Relaxed structures from a DFT study of Zr on Ta's site at the 1/2⟨111⟩ screw dislocation in Ta (Im-3m)

They can include metastable forms and reference structures, such as a clean host or a free molecule. Learned potentials proposed many of the starting structures, and made any amorphous part.

The defect in the dipole's cell (Ta404Zr), relaxed in PBEsol with the first 222 atoms held:
405
Lattice="20.1175 -20.9409 1.3583 20.1175 20.9409 -1.3583 0 0 8.5265" pbc="T T T"
Ta 20.804 17.443 -1.094
Ta 11.43 10.471 -0.601
Ta 15.443 8.143 -0.408
Ta 23.48 12.792 -0.355
Ta 19.458 5.823 -0.274
Ta 19.456 10.471 -0.34
Ta 19.46 15.12 -0.248
Ta 6.075 5.815 -0.018
Ta 15.485 -1.178 0.117
Ta 10.098 3.543 0.249
Ta 4.705 -1.177 0.336
Ta 10.095 8.146 0.263
Ta 11.452 -3.509 0.509
Ta 14.115 5.815 0.529
Ta 14.104 10.471 0.475
Ta 26.17 12.791 0.496
Ta 11.443 -8.153 0.598
Ta 18.118 8.146 0.607
Ta 22.138 10.472 0.596
Ta 18.118 12.797 0.62
Ta 8.746 1.156 0.714
Ta 4.737 3.485 0.741
Ta 22.138 15.115 0.682
Ta 18.129 3.491 0.756
Ta 7.401 -5.836 0.891
Ta 14.124 1.143 0.868
Ta 18.154 -1.172 1.024
Ta 8.749 5.826 1.104
Ta 18.168 -5.827 1.238
Ta 3.366 -3.504 1.169
Ta 7.351 -1.213 1.179
Ta 22.187 -12.796 1.279
Ta 18.167 -10.471 1.303
Ta 22.187 -8.145 1.292
Ta 14.141 -3.52 1.258
Ta 26.201 -10.47 1.424
Ta 14.135 -8.151 1.41
Ta 12.771 8.145 1.365
Ta 3.385 1.16 1.489
Ta 12.771 3.489 1.484
Ta 16.779 10.472 1.513
Ta 10.095 -5.832 1.634
Ta 10.096 -1.192 1.639
Ta 16.785 5.818 1.579
Ta 20.797 8.15 1.568
Ta 20.796 12.794 1.581
Ta 24.825 15.109 1.56
Ta 20.804 17.443 1.748
Ta 16.803 1.158 1.829
Ta 7.421 3.49 1.853
Ta 6.049 -3.521 2.023
Ta 20.845 -15.119 2.147
Ta 16.823 -3.507 2.117
Ta 12.84 -1.213 2.105
Ta 20.849 -10.471 2.239
Ta 20.847 -5.822 2.173
Ta 11.442 5.825 2.249
Ta 11.43 10.471 2.241
Ta 24.862 -12.799 2.291
Ta 16.826 -8.151 2.261
Ta 2.035 -1.172 2.281
Ta 12.789 -5.837 2.379
Ta 6.066 1.143 2.444
Ta 15.443 8.143 2.435
Ta 28.875 -10.47 2.5
Ta 19.456 10.471 2.502
Ta 23.48 12.792 2.488
Ta 11.444 1.152 2.59
Ta 15.453 3.483 2.594
Ta 19.458 5.823 2.568
Ta 19.46 15.12 2.594
Ta 8.746 -8.153 2.663
Ta 8.739 -3.509 2.764
Ta 6.075 5.815 2.825
Ta 19.502 -3.498 3.03
Ta 15.485 -1.178 2.959
Ta 23.519 -15.124 3.134
Ta 10.098 3.543 3.091
Ta 10.095 8.146 3.105
Ta 19.509 -12.793 3.16
Ta 23.526 -10.471 3.228
Ta 19.508 -8.149 3.173
Ta 15.482 -5.833 3.197
Ta 4.705 -1.177 3.178
Ta 14.104 10.471 3.317
Ta 26.17 12.791 3.339
Ta 27.534 -12.796 3.361
Ta 11.443 -8.153 3.44
Ta 11.452 -3.509 3.352
Ta 14.115 5.815 3.371
Ta 18.118 8.146 3.449
Ta 22.138 10.472 3.438
Ta 18.118 12.796 3.462
Ta 22.138 15.115 3.524
Ta 8.746 1.156 3.556
Ta 4.737 3.485 3.583
Ta 18.129 3.491 3.598
Ta 7.401 -5.836 3.733
Ta 14.124 1.143 3.71
Ta 22.175 -17.45 3.944
Ta 18.154 -1.172 3.866
Ta 8.749 5.826 3.946
Ta 3.366 -3.504 4.011
Ta 7.351 -1.213 4.021
Ta 22.187 -12.796 4.121
Ta 18.167 -10.471 4.145
Ta 22.187 -8.145 4.134
Ta 18.168 -5.827 4.08
Ta 14.141 -3.52 4.1
Ta 12.771 8.145 4.207
Ta 26.201 -10.47 4.266
Ta 14.135 -8.151 4.252
Ta 3.385 1.16 4.331
Ta 12.771 3.489 4.326
Ta 16.785 5.818 4.422
Ta 20.797 8.15 4.41
Ta 16.779 10.472 4.355
Ta 20.796 12.794 4.423
Ta 24.825 15.109 4.402
Ta 10.095 -5.832 4.476
Ta 10.096 -1.192 4.481
Ta 20.804 17.443 4.59
Ta 16.803 1.158 4.671
Ta 7.421 3.49 4.695
Ta 6.049 -3.521 4.865
Ta 12.84 -1.213 4.947
Ta 20.845 -15.119 4.989
Ta 20.846 -5.822 5.015
Ta 16.823 -3.507 4.959
Ta 24.862 -12.799 5.134
Ta 20.849 -10.471 5.081
Ta 16.826 -8.151 5.103
Ta 2.035 -1.172 5.123
Ta 11.441 5.825 5.091
Ta 11.43 10.471 5.083
Ta 12.789 -5.837 5.221
Ta 28.875 -10.47 5.342
Ta 6.066 1.143 5.286
Ta 15.443 8.143 5.277
Ta 19.456 10.471 5.344
Ta 23.48 12.792 5.33
Ta 11.444 1.152 5.432
Ta 15.453 3.483 5.436
Ta 19.458 5.823 5.41
Ta 19.46 15.12 5.436
Ta 8.746 -8.153 5.505
Ta 8.739 -3.509 5.606
Ta 6.075 5.815 5.667
Ta 15.485 -1.178 5.801
Ta 19.502 -3.498 5.872
Ta 10.098 3.543 5.934
Ta 10.094 8.146 5.947
Ta 23.519 -15.124 5.976
Ta 19.509 -12.793 6.002
Ta 19.508 -8.149 6.015
Ta 15.482 -5.833 6.039
Ta 4.705 -1.177 6.02
Ta 23.526 -10.471 6.07
Ta 27.534 -12.796 6.204
Ta 11.452 -3.509 6.194
Ta 14.115 5.815 6.213
Ta 14.104 10.471 6.159
Ta 26.17 12.791 6.181
Ta 11.443 -8.153 6.282
Ta 18.118 8.146 6.291
Ta 22.138 10.472 6.28
Ta 18.118 12.796 6.304
Ta 8.746 1.156 6.398
Ta 4.736 3.485 6.425
Ta 18.129 3.491 6.441
Ta 22.138 15.115 6.365
Ta 7.401 -5.836 6.575
Ta 14.124 1.143 6.553
Ta 18.154 -1.172 6.708
Ta 22.175 -17.45 6.786
Ta 8.749 5.826 6.788
Ta 18.168 -5.827 6.922
Ta 3.366 -3.504 6.854
Ta 14.141 -3.52 6.942
Ta 7.351 -1.213 6.863
Ta 22.187 -12.796 6.963
Ta 18.167 -10.471 6.987
Ta 22.187 -8.145 6.976
Ta 12.771 8.145 7.049
Ta 26.201 -10.47 7.108
Ta 14.135 -8.151 7.094
Ta 3.385 1.16 7.173
Ta 12.771 3.489 7.168
Ta 16.779 10.472 7.197
Ta 24.825 15.109 7.244
Ta 10.095 -5.832 7.318
Ta 10.096 -1.192 7.323
Ta 16.785 5.818 7.263
Ta 20.797 8.15 7.252
Ta 20.796 12.794 7.264
Ta 16.803 1.158 7.513
Ta 7.421 3.49 7.536
Ta 6.049 -3.521 7.707
Ta 20.845 -15.119 7.831
Ta 16.823 -3.507 7.802
Ta 12.839 -1.213 7.789
Ta 20.849 -10.471 7.924
Ta 16.826 -8.151 7.946
Ta 20.847 -5.822 7.858
Ta 11.442 5.825 7.933
Ta 24.862 -12.799 7.976
Ta 2.035 -1.172 7.965
Ta 12.789 -5.837 8.063
Ta 6.066 1.143 8.128
Ta 28.875 -10.47 8.185
Ta 8.746 -8.153 8.347
Ta 11.444 1.152 8.274
Ta 15.453 3.483 8.277
Ta 8.739 -3.509 8.448
Ta 19.502 -3.498 8.715
Ta 23.519 -15.124 8.819
Ta 19.508 -12.793 8.845
Ta 23.526 -10.471 8.913
Ta 19.508 -8.149 8.858
Ta 15.482 -5.833 8.882
Ta 27.534 -12.796 9.046
Ta 22.175 -17.45 9.629
Ta 27.516 10.473 -0.529
Ta 23.478 8.153 -0.361
Ta 15.443 12.798 -0.394
Ta 23.477 3.51 -0.212
Ta 19.475 1.164 -0.064
Ta 34.271 3.528 -0.136
Ta 19.477 19.777 -0.013
Ta 23.498 -1.16 0.078
Zr 30.208 1.188 0.267
Ta 30.21 5.837 0.266
Ta 27.531 -3.494 0.422
Ta 36.926 -1.163 0.401
Ta 27.534 -8.146 0.535
Ta 26.169 8.155 0.492
Ta 33.005 1.215 0.697
Ta 26.151 3.528 0.652
Ta 22.134 5.829 0.663
Ta 31.557 -5.829 0.793
Ta 18.132 17.449 0.793
Ta 22.147 1.172 0.882
Ta 26.175 -1.147 1.049
Ta 32.908 5.842 1.001
Ta 22.174 -3.491 1.146
Ta 18.17 -15.113 1.215
Ta 35.573 -3.487 1.15
Ta 31.576 -1.186 1.164
Ta 28.864 8.159 1.302
Ta 14.137 -12.787 1.4
Ta 26.19 -5.817 1.372
Ta 28.829 3.537 1.414
Ta 12.772 12.795 1.378
Ta 24.817 5.837 1.549
Ta 24.824 10.473 1.481
Ta 10.094 -10.467 1.629
Ta 30.212 -8.147 1.635
Ta 30.21 -3.548 1.649
Ta 35.61 1.177 1.555
Ta 16.787 15.124 1.604
Ta 20.801 3.5 1.713
Ta 24.813 1.18 1.792
Ta 20.83 -19.777 1.907
Ta 34.232 -5.817 1.914
Ta 20.827 -1.165 1.967
Ta 31.573 3.52 1.976
Ta 16.827 -17.434 2.081
Ta 31.56 8.158 2.076
Ta 24.849 -3.484 2.152
Ta 28.859 -1.172 2.188
Ta 16.826 -12.789 2.252
Ta 24.862 -8.143 2.307
Ta 34.241 -1.148 2.277
Ta 27.515 10.473 2.313
Ta 12.79 -10.469 2.428
Ta 27.509 5.847 2.371
Ta 15.444 12.799 2.448
Ta 28.865 -5.827 2.492
Ta 38.272 1.171 2.454
Ta 23.478 8.153 2.482
Ta 23.476 3.509 2.631
Ta 27.453 1.209 2.658
Ta 34.262 3.525 2.71
Ta 19.476 1.164 2.779
Ta 19.478 19.778 2.829
Ta 32.888 -3.496 2.881
Ta 23.5 -1.158 2.92
Ta 19.503 -17.442 2.991
Ta 30.208 5.841 3.108
Ta 15.484 -15.105 3.176
Ta 23.52 -5.818 3.163
Ta 36.921 -1.162 3.245
Ta 30.182 1.202 3.156
Ta 15.482 -10.469 3.26
Ta 27.531 -3.493 3.263
Ta 26.168 8.155 3.335
Ta 27.534 -8.145 3.377
Ta 32.944 1.218 3.533
Ta 26.157 3.525 3.493
Ta 22.136 5.829 3.506
Ta 31.556 -5.829 3.636
Ta 18.131 17.451 3.635
Ta 22.152 1.172 3.723
Ta 32.907 5.842 3.843
Ta 26.181 -1.145 3.893
Ta 22.176 -3.49 3.988
Ta 35.571 -3.486 3.992
Ta 31.557 -1.163 4
Ta 18.169 -15.113 4.057
Ta 28.863 8.159 4.146
Ta 14.136 -12.788 4.241
Ta 26.19 -5.816 4.213
Ta 28.845 3.524 4.245
Ta 12.771 12.796 4.22
Ta 24.824 10.472 4.323
Ta 35.601 1.177 4.392
Ta 24.821 5.835 4.391
Ta 16.787 15.124 4.447
Ta 10.094 -10.467 4.471
Ta 30.212 -8.147 4.478
Ta 30.208 -3.543 4.49
Ta 24.823 1.178 4.634
Ta 20.802 3.499 4.555
Ta 20.83 -19.777 4.749
Ta 34.231 -5.816 4.756
Ta 20.829 -1.164 4.809
Ta 31.575 3.522 4.808
Ta 16.824 -17.435 4.924
Ta 31.56 8.158 4.918
Ta 24.852 -3.485 4.995
Ta 28.865 -1.159 5.022
Ta 16.826 -12.79 5.094
Ta 24.862 -8.144 5.15
Ta 34.242 -1.146 5.116
Ta 27.514 5.844 5.212
Ta 27.516 10.473 5.155
Ta 12.79 -10.469 5.271
Ta 28.864 -5.829 5.333
Ta 38.272 1.172 5.296
Ta 23.478 8.152 5.324
Ta 15.443 12.799 5.29
Ta 27.479 1.218 5.507
Ta 23.48 3.508 5.471
Ta 34.265 3.524 5.549
Ta 19.475 1.164 5.621
Ta 32.889 -3.494 5.722
Ta 19.478 19.777 5.671
Ta 19.502 -17.442 5.833
Ta 23.504 -1.16 5.76
Ta 30.237 1.202 5.903
Ta 15.484 -15.106 6.018
Ta 23.519 -5.818 6.006
Ta 30.213 5.841 5.95
Ta 15.482 -10.469 6.102
Ta 27.532 -3.495 6.104
Ta 36.923 -1.16 6.085
Ta 27.534 -8.146 6.219
Ta 26.169 8.154 6.177
Ta 26.159 3.525 6.333
Ta 22.136 5.828 6.347
Ta 32.97 1.207 6.381
Ta 31.556 -5.828 6.477
Ta 18.133 17.449 6.478
Ta 22.15 1.171 6.565
Ta 26.181 -1.147 6.732
Ta 32.912 5.844 6.684
Ta 22.175 -3.491 6.83
Ta 35.574 -3.486 6.835
Ta 31.563 -1.177 6.834
Ta 18.169 -15.113 6.898
Ta 28.863 8.159 6.988
Ta 14.137 -12.787 7.083
Ta 26.19 -5.817 7.055
Ta 28.847 3.523 7.077
Ta 12.772 12.795 7.062
Ta 35.609 1.179 7.235
Ta 24.819 5.837 7.233
Ta 24.824 10.472 7.165
Ta 10.094 -10.468 7.313
Ta 30.212 -8.147 7.32
Ta 30.207 -3.548 7.332
Ta 16.787 15.123 7.289
Ta 20.802 3.499 7.397
Ta 24.812 1.179 7.472
Ta 20.83 -19.777 7.591
Ta 34.232 -5.817 7.597
Ta 31.591 3.533 7.64
Ta 20.829 -1.164 7.651
Ta 16.828 -17.435 7.765
Ta 24.849 -3.485 7.837
Ta 31.559 8.158 7.762
Ta 16.827 -12.79 7.935
Ta 28.845 -1.182 7.857
Ta 24.862 -8.144 7.992
Ta 34.248 -1.149 7.96
Ta 12.79 -10.469 8.113
Ta 38.276 1.172 8.137
Ta 27.513 5.843 8.055
Ta 28.864 -5.829 8.175
Ta 27.418 1.215 8.342
Ta 32.889 -3.495 8.563
Ta 19.504 -17.442 8.675
Ta 23.519 -5.818 8.848
Ta 15.487 -15.105 8.86
Ta 15.482 -10.469 8.944

The defect in the dipole's cell (Ta404Zr), relaxed in PBEsol with the first 222 atoms held:
405
Lattice="20.1175 -20.9409 1.3583 20.1175 20.9409 -1.3583 0 0 8.5265" pbc="T T T"
Ta 11.43 10.471 -0.601
Ta 15.443 8.143 -0.408
Ta 23.479 8.151 -0.363
Ta 23.48 12.792 -0.355
Ta 19.458 5.823 -0.274
Ta 19.456 10.471 -0.34
Ta 19.476 1.164 -0.065
Ta 6.075 5.815 -0.018
Ta 15.485 -1.178 0.117
Ta 10.098 3.543 0.249
Ta 4.705 -1.177 0.336
Ta 10.095 8.146 0.263
Ta 11.452 -3.509 0.509
Ta 14.115 5.815 0.529
Ta 14.104 10.471 0.475
Ta 26.17 12.791 0.496
Ta 11.443 -8.153 0.598
Ta 18.118 8.146 0.607
Ta 22.138 10.472 0.596
Ta 8.746 1.156 0.714
Ta 4.737 3.485 0.741
Ta 22.137 5.828 0.661
Ta 22.138 15.115 0.682
Ta 18.129 3.491 0.756
Ta 7.401 -5.836 0.891
Ta 14.124 1.143 0.868
Ta 18.154 -1.172 1.024
Ta 22.176 -3.49 1.143
Ta 8.749 5.826 1.104
Ta 18.168 -5.827 1.238
Ta 3.366 -3.504 1.169
Ta 7.351 -1.213 1.179
Ta 22.187 -12.796 1.279
Ta 22.187 -8.145 1.292
Ta 14.141 -3.52 1.258
Ta 26.201 -10.47 1.424
Ta 14.135 -8.151 1.41
Ta 12.771 8.145 1.365
Ta 12.771 3.489 1.484
Ta 16.779 10.472 1.513
Ta 24.824 10.471 1.48
Ta 10.095 -5.832 1.634
Ta 10.096 -1.192 1.639
Ta 16.785 5.818 1.579
Ta 20.797 8.15 1.568
Ta 20.796 12.794 1.581
Ta 24.825 15.109 1.56
Ta 20.803 3.499 1.711
Ta 16.803 1.158 1.829
Ta 7.421 3.49 1.853
Ta 6.049 -3.521 2.023
Ta 20.829 -1.164 1.964
Ta 16.823 -3.507 2.117
Ta 12.84 -1.213 2.105
Ta 20.849 -10.471 2.239
Ta 20.847 -5.822 2.173
Ta 11.442 5.825 2.249
Ta 11.43 10.471 2.241
Ta 24.862 -12.799 2.291
Ta 16.826 -8.151 2.261
Ta 24.862 -8.143 2.306
Ta 12.789 -5.837 2.379
Ta 6.066 1.143 2.444
Ta 15.443 8.143 2.435
Ta 28.875 -10.47 2.5
Ta 23.479 8.151 2.48
Ta 19.456 10.471 2.502
Ta 23.48 12.792 2.488
Ta 11.444 1.152 2.59
Ta 15.453 3.483 2.594
Ta 19.458 5.823 2.568
Ta 8.746 -8.153 2.663
Ta 8.739 -3.509 2.764
Ta 19.476 1.164 2.777
Ta 6.075 5.815 2.825
Ta 19.502 -3.498 3.03
Ta 15.485 -1.178 2.959
Ta 23.519 -15.124 3.134
Ta 10.098 3.543 3.091
Ta 10.095 8.146 3.105
Ta 23.526 -10.471 3.228
Ta 19.508 -8.149 3.173
Ta 15.482 -5.833 3.197
Ta 23.52 -5.817 3.162
Ta 4.705 -1.177 3.178
Ta 14.104 10.471 3.317
Ta 26.17 12.791 3.339
Ta 27.534 -12.796 3.361
Ta 11.443 -8.153 3.44
Ta 11.452 -3.509 3.352
Ta 14.115 5.815 3.371
Ta 18.118 8.146 3.449
Ta 22.138 10.472 3.438
Ta 22.137 5.828 3.503
Ta 22.138 15.115 3.524
Ta 8.746 1.156 3.556
Ta 4.737 3.485 3.583
Ta 18.129 3.491 3.598
Ta 7.401 -5.836 3.733
Ta 14.124 1.143 3.71
Ta 18.154 -1.172 3.866
Ta 8.749 5.826 3.946
Ta 3.366 -3.504 4.011
Ta 22.176 -3.49 3.985
Ta 7.351 -1.213 4.021
Ta 22.187 -12.796 4.121
Ta 22.187 -8.145 4.134
Ta 18.168 -5.827 4.08
Ta 14.141 -3.52 4.1
Ta 12.771 8.145 4.207
Ta 26.201 -10.47 4.266
Ta 14.135 -8.151 4.252
Ta 12.771 3.489 4.326
Ta 24.824 10.471 4.322
Ta 16.785 5.818 4.422
Ta 20.797 8.15 4.41
Ta 16.779 10.472 4.355
Ta 20.796 12.794 4.423
Ta 24.825 15.109 4.402
Ta 10.095 -5.832 4.476
Ta 10.096 -1.192 4.481
Ta 20.803 3.499 4.553
Ta 16.803 1.158 4.671
Ta 7.421 3.49 4.695
Ta 20.829 -1.164 4.806
Ta 6.049 -3.521 4.865
Ta 12.84 -1.213 4.947
Ta 20.846 -5.822 5.015
Ta 16.823 -3.507 4.959
Ta 24.862 -12.799 5.134
Ta 20.849 -10.471 5.081
Ta 16.826 -8.151 5.103
Ta 24.862 -8.143 5.149
Ta 11.441 5.825 5.091
Ta 11.43 10.471 5.083
Ta 12.789 -5.837 5.221
Ta 28.875 -10.47 5.342
Ta 6.066 1.143 5.286
Ta 15.443 8.143 5.277
Ta 23.479 8.151 5.322
Ta 19.456 10.471 5.344
Ta 23.48 12.792 5.33
Ta 11.444 1.152 5.432
Ta 15.453 3.483 5.436
Ta 19.458 5.823 5.41
Ta 8.746 -8.153 5.505
Ta 8.739 -3.509 5.606
Ta 19.476 1.164 5.619
Ta 6.075 5.815 5.667
Ta 15.485 -1.178 5.801
Ta 19.502 -3.498 5.872
Ta 10.098 3.543 5.934
Ta 10.094 8.146 5.947
Ta 23.519 -15.124 5.976
Ta 19.508 -8.149 6.015
Ta 15.482 -5.833 6.039
Ta 23.52 -5.817 6.004
Ta 4.705 -1.177 6.02
Ta 23.526 -10.471 6.07
Ta 27.534 -12.796 6.204
Ta 11.452 -3.509 6.194
Ta 14.115 5.815 6.213
Ta 14.104 10.471 6.159
Ta 26.17 12.791 6.181
Ta 11.443 -8.153 6.282
Ta 22.137 5.828 6.345
Ta 18.118 8.146 6.291
Ta 22.138 10.472 6.28
Ta 8.746 1.156 6.398
Ta 4.736 3.485 6.425
Ta 18.129 3.491 6.441
Ta 22.138 15.115 6.365
Ta 7.401 -5.836 6.575
Ta 14.124 1.143 6.553
Ta 18.154 -1.172 6.708
Ta 22.176 -3.49 6.827
Ta 8.749 5.826 6.788
Ta 18.168 -5.827 6.922
Ta 3.366 -3.504 6.854
Ta 14.141 -3.52 6.942
Ta 7.351 -1.213 6.863
Ta 22.187 -12.796 6.963
Ta 22.187 -8.145 6.976
Ta 12.771 8.145 7.049
Ta 26.201 -10.47 7.108
Ta 14.135 -8.151 7.094
Ta 12.771 3.489 7.168
Ta 16.779 10.472 7.197
Ta 24.824 10.471 7.163
Ta 24.825 15.109 7.244
Ta 10.095 -5.832 7.318
Ta 10.096 -1.192 7.323
Ta 16.785 5.818 7.263
Ta 20.797 8.15 7.252
Ta 20.796 12.794 7.264
Ta 20.803 3.499 7.395
Ta 16.803 1.158 7.513
Ta 7.421 3.49 7.536
Ta 20.829 -1.164 7.649
Ta 6.049 -3.521 7.707
Ta 16.823 -3.507 7.802
Ta 12.839 -1.213 7.789
Ta 20.849 -10.471 7.924
Ta 16.826 -8.151 7.946
Ta 20.847 -5.822 7.858
Ta 11.442 5.825 7.933
Ta 24.862 -12.799 7.976
Ta 24.862 -8.143 7.991
Ta 12.789 -5.837 8.063
Ta 6.066 1.143 8.128
Ta 28.875 -10.47 8.185
Ta 8.746 -8.153 8.347
Ta 11.444 1.152 8.274
Ta 15.453 3.483 8.277
Ta 8.739 -3.509 8.448
Ta 19.502 -3.498 8.715
Ta 23.519 -15.124 8.819
Ta 23.52 -5.817 8.846
Ta 23.526 -10.471 8.913
Ta 19.508 -8.149 8.858
Ta 15.482 -5.833 8.882
Ta 27.534 -12.796 9.046
Ta 20.807 17.441 -1.098
Ta 27.516 10.472 -0.529
Ta 15.444 12.797 -0.397
Ta 19.461 15.119 -0.253
Ta 23.479 3.508 -0.217
Ta 34.284 3.554 -0.129
Ta 19.48 19.774 -0.016
Ta 30.208 5.835 0.283
Ta 27.529 -3.492 0.413
Ta 36.924 -1.163 0.397
Ta 30.125 1.19 0.356
Ta 27.534 -8.145 0.534
Ta 26.169 8.154 0.492
Ta 26.159 3.525 0.647
Ta 18.119 12.796 0.618
Zr 32.933 1.202 0.717
Ta 31.557 -5.833 0.788
Ta 18.133 17.45 0.787
Ta 22.151 1.173 0.875
Ta 26.176 -1.145 1.033
Ta 32.902 5.842 1.02
Ta 35.569 -3.487 1.139
Ta 31.514 -1.225 1.093
Ta 18.171 -15.113 1.219
Ta 18.168 -10.471 1.304
Ta 28.862 8.157 1.307
Ta 14.134 -12.785 1.408
Ta 26.19 -5.816 1.369
Ta 28.836 3.522 1.418
Ta 12.771 12.795 1.376
Ta 3.386 1.16 1.488
Ta 24.819 5.835 1.547
Ta 10.093 -10.468 1.632
Ta 30.21 -8.148 1.634
Ta 35.642 1.185 1.567
Ta 16.787 15.125 1.599
Ta 30.2 -3.555 1.65
Ta 20.807 17.441 1.745
Ta 24.819 1.18 1.787
Ta 20.832 -19.778 1.905
Ta 34.232 -5.819 1.908
Ta 31.537 3.533 2.031
Ta 16.829 -17.432 2.087
Ta 20.848 -15.118 2.147
Ta 24.849 -3.484 2.148
Ta 31.559 8.159 2.085
Ta 28.857 -1.155 2.154
Ta 16.826 -12.789 2.256
Ta 2.035 -1.172 2.279
Ta 34.233 -1.147 2.263
Ta 27.515 10.472 2.313
Ta 12.789 -10.467 2.432
Ta 27.511 5.842 2.37
Ta 15.444 12.798 2.445
Ta 28.862 -5.827 2.489
Ta 38.281 1.172 2.459
Ta 27.467 1.213 2.636
Ta 23.48 3.508 2.626
Ta 19.461 15.119 2.589
Ta 34.26 3.537 2.725
Ta 19.479 19.775 2.828
Ta 32.891 -3.5 2.866
Ta 23.502 -1.157 2.913
Ta 19.505 -17.439 2.992
Ta 30.204 5.843 3.129
Ta 15.482 -15.102 3.184
Ta 19.51 -12.792 3.161
Ta 36.923 -1.159 3.236
Ta 30.18 1.204 3.192
Ta 15.481 -10.469 3.264
Ta 27.532 -3.489 3.259
Ta 26.169 8.153 3.335
Ta 27.534 -8.145 3.376
Ta 26.161 3.522 3.489
Ta 18.119 12.796 3.46
Ta 31.556 -5.826 3.633
Ta 32.961 1.242 3.603
Ta 18.133 17.449 3.629
Ta 22.152 1.172 3.717
Ta 22.177 -17.45 3.944
Ta 31.563 -1.17 3.939
Ta 26.184 -1.141 3.874
Ta 32.902 5.845 3.865
Ta 35.573 -3.487 3.98
Ta 18.17 -15.111 4.06
Ta 18.168 -10.471 4.146
Ta 28.862 8.158 4.15
Ta 14.135 -12.785 4.25
Ta 26.192 -5.814 4.212
Ta 12.771 12.794 4.217
Ta 3.387 1.16 4.33
Ta 28.847 3.52 4.258
Ta 35.61 1.181 4.399
Ta 24.821 5.835 4.389
Ta 16.788 15.122 4.442
Ta 10.093 -10.468 4.474
Ta 30.211 -8.145 4.476
Ta 30.209 -3.537 4.491
Ta 24.823 1.18 4.629
Ta 20.807 17.442 4.587
Ta 20.831 -19.777 4.749
Ta 34.233 -5.818 4.751
Ta 16.829 -17.431 4.929
Ta 31.559 3.52 4.859
Ta 31.559 8.157 4.93
Ta 20.847 -15.118 4.99
Ta 24.852 -3.483 4.99
Ta 28.874 -1.145 4.992
Ta 16.825 -12.79 5.098
Ta 2.036 -1.172 5.121
Ta 34.246 -1.154 5.098
Ta 27.516 5.841 5.212
Ta 27.516 10.473 5.155
Ta 12.789 -10.468 5.275
Ta 28.866 -5.823 5.33
Ta 38.277 1.172 5.298
Ta 15.444 12.797 5.287
Ta 19.461 15.119 5.432
Ta 27.472 1.211 5.478
Ta 23.482 3.508 5.468
Ta 34.264 3.528 5.566
Ta 32.89 -3.5 5.705
Ta 19.48 19.775 5.669
Ta 19.503 -17.441 5.834
Ta 23.503 -1.157 5.754
Ta 15.483 -15.103 6.027
Ta 19.51 -12.792 6.004
Ta 30.197 1.204 6.037
Ta 30.21 5.839 5.969
Ta 15.482 -10.469 6.106
Ta 27.536 -3.487 6.098
Ta 36.926 -1.165 6.078
Ta 27.534 -8.144 6.218
Ta 26.169 8.153 6.177
Ta 26.165 3.521 6.329
Ta 18.119 12.795 6.302
Ta 32.982 1.204 6.357
Ta 31.556 -5.829 6.473
Ta 18.134 17.449 6.473
Ta 22.151 1.172 6.559
Ta 26.18 -1.144 6.714
Ta 32.905 5.839 6.707
Ta 22.177 -17.45 6.786
Ta 35.574 -3.494 6.82
Ta 31.553 -1.185 6.783
Ta 18.169 -15.114 6.902
Ta 18.168 -10.471 6.988
Ta 28.863 8.155 6.992
Ta 14.135 -12.786 7.091
Ta 26.191 -5.815 7.053
Ta 28.848 3.521 7.097
Ta 12.771 12.793 7.06
Ta 3.386 1.16 7.172
Ta 35.616 1.172 7.24
Ta 24.821 5.835 7.23
Ta 10.094 -10.469 7.317
Ta 30.21 -8.147 7.318
Ta 30.208 -3.542 7.333
Ta 16.788 15.122 7.284
Ta 24.817 1.179 7.469
Ta 20.831 -19.778 7.59
Ta 34.232 -5.822 7.592
Ta 31.559 3.506 7.694
Ta 16.829 -17.433 7.772
Ta 20.848 -15.119 7.831
Ta 24.85 -3.485 7.831
Ta 28.855 -1.153 7.831
Ta 31.559 8.157 7.771
Ta 16.826 -12.79 7.94
Ta 34.245 -1.181 7.926
Ta 2.036 -1.173 7.963
Ta 12.79 -10.468 8.117
Ta 38.277 1.171 8.14
Ta 27.514 5.841 8.054
Ta 28.864 -5.826 8.172
Ta 27.452 1.212 8.318
Ta 32.886 -3.51 8.545
Ta 23.5 -1.158 8.597
Ta 19.506 -17.442 8.676
Ta 19.51 -12.792 8.846
Ta 15.486 -15.1 8.866
Ta 15.482 -10.47 8.948
Ta 22.177 -17.45 9.628
